DFT results

Crystal, Space group, Case, Method, Remark, Result
AlZnTi, "P6_3/mmc, no. 194", -, MACE-MPA-0 (machine-learned potential), -, G_H 90.86 GPa; polycrystalline Young's modulus (Hill) 216.4 GPa; elastic stiffness constant C11 253.2 GPa; elastic stiffness constant C12 54.78 GPa; elastic stiffness constant C13 66.66 GPa; elastic stiffness constant C33 177.2 GPa
BaAlTe2F, P4/mmm, -, PET-MAD-S 1.6 (machine-learned potential), -, G_H 35.01 GPa; polycrystalline Young's modulus (Hill) 85.89 GPa; elastic stiffness constant C11 98.70 GPa; elastic stiffness constant C12 32.99 GPa; elastic stiffness constant C13 27.90 GPa; elastic stiffness constant C33 96.43 GPa
YGa, Cmcm, -, MACE-MPA-0 (machine-learned potential), -, G_H 35.78 GPa; polycrystalline Young's modulus (Hill) 88.51 GPa; Poisson's ratio ν_H in the Hill approximation 0.237; longitudinal acoustic velocity (polycrystalline average) 4.357 km/s; transverse wave speed c_T in a polycrystalline solid 2.558 km/s; θ_D from elastic constants 292.3 K
CuNiSr2As2, "P-6m2, no. 187", -, MACE-MPA-0 (machine-learned potential), -, G_H 38.36 GPa; polycrystalline Young's modulus (Hill) 94.79 GPa; elastic stiffness constant C11 129.8 GPa; elastic stiffness constant C12 41.64 GPa; elastic stiffness constant C13 28.25 GPa; elastic stiffness constant C33 92.52 GPa
RbHgTlCl6, P312, -, BLYP, -, G_H 4.10 GPa; polycrystalline Young's modulus (Hill) 11.11 GPa; elastic stiffness constant C11 25.93 GPa; elastic stiffness constant C12 16.03 GPa; elastic stiffness constant C13 7.96 GPa
Ni3RuV2, "P4/mmm, no. 123", -, PET-OMat-S (machine-learned potential), -, G_H 87.31 GPa; polycrystalline Young's modulus (Hill) 229.5 GPa; elastic stiffness constant C11 330.5 GPa; elastic stiffness constant C12 128.0 GPa; elastic stiffness constant C13 158.8 GPa; elastic stiffness constant C33 300.6 GPa
NbPtNi2Al4, R3m, -, SevenNet-0 (machine-learned potential), -, G_H 34.03 GPa; polycrystalline Young's modulus (Hill) 95.85 GPa; elastic stiffness constant C11 248.9 GPa; elastic stiffness constant C12 157.4 GPa; elastic stiffness constant C13 143.3 GPa; elastic stiffness constant C33 197.3 GPa
ZnBeGe2N4, "Ama2, no. 40", -, PET-OMAD-S (machine-learned potential), -, G_H 112.0 GPa; polycrystalline Young's modulus (Hill) 278.7 GPa; maximum zone-centre vibrational frequency of the computational cell 752.4 cm-1; energy relative to the I-4 ordering 62.00 meV per atom; Poisson's ratio ν_H in the Hill approximation 0.244; longitudinal acoustic velocity (polycrystalline average) 7.710 km/s
TiSeS4, "P2/m, no. 10", -, rev-vdW-DF2, -, G_H 27.28 GPa; polycrystalline Young's modulus (Hill) 66.26 GPa; Poisson's ratio ν_H in the Hill approximation 0.215
NbAl3O7, "Pnma, no. 62", -, hybrid DFT (HSE06), doubtful: the cell is unstable against strain in DFT, G_H 22.50 GPa; polycrystalline Young's modulus (Hill) 60.13 GPa; Poisson's ratio ν_H in the Hill approximation 0.336; longitudinal acoustic velocity (polycrystalline average) 5.207 km/s; transverse wave speed c_T in a polycrystalline solid 2.586 km/s; θ_D from elastic constants 369.1 K
Nb4Ti3N7, "R-3m, no. 166", -, PET-OMat-S (machine-learned potential), -, G_H 116.8 GPa; polycrystalline Young's modulus (Hill) 307.0 GPa; elastic stiffness constant C11 419.7 GPa; elastic stiffness constant C12 167.6 GPa; elastic stiffness constant C13 229.4 GPa; elastic stiffness constant C33 386.4 GPa
Sr2AgSb, Fm-3m, -, WC, -, G_H 24.94 GPa; polycrystalline Young's modulus (Hill) 61.59 GPa; elastic stiffness constant C11 76.79 GPa; elastic stiffness constant C12 19.69 GPa; elastic stiffness constant C44 22.78 GPa; Poisson's ratio ν_H in the Hill approximation 0.235
CuRb5O2Te, "P4/mmm, no. 123", -, DFT-PBEsol, -, G_H 9.39 GPa; polycrystalline Young's modulus (Hill) 24.68 GPa; elastic stiffness constant C11 40.54 GPa; elastic stiffness constant C12 8.85 GPa; elastic stiffness constant C13 14.17 GPa
FeNaK2Br6, "Fm-3m, no. 225", -, PET-OMat-S (machine-learned potential), not the ground state, G_H 7.41 GPa; polycrystalline Young's modulus (Hill) 19.80 GPa; elastic stiffness constant C11 35.27 GPa; elastic stiffness constant C12 12.66 GPa; elastic stiffness constant C44 5.55 GPa; Poisson's ratio ν_H in the Hill approximation 0.337
Al2MnGeO6, "R3, no. 146", at the lattice parameters of MnAl2SnO6, MACE-MPA-0 (machine-learned potential), -, G_H 72.01 GPa; polycrystalline Young's modulus (Hill) 186.1 GPa; elastic stiffness constant C11 285.7 GPa; elastic stiffness constant C12 128.7 GPa; elastic stiffness constant C13 64.35 GPa; elastic stiffness constant C33 268.6 GPa
BaCaPBr, R-3m, -, SevenNet-0 (machine-learned potential), -, G_H 10.99 GPa; polycrystalline Young's modulus (Hill) 28.83 GPa; elastic stiffness constant C11 42.97 GPa; elastic stiffness constant C12 25.16 GPa; elastic stiffness constant C13 19.46 GPa; elastic stiffness constant C33 26.71 GPa